Co2IrPd6Pt (space group P4/mmm); r2SCAN meta-GGA; bulk modulus B 203 GPa
Y5Au2Bi (space group I4/mcm); r²SCAN+rVV10; bulk modulus B 68 GPa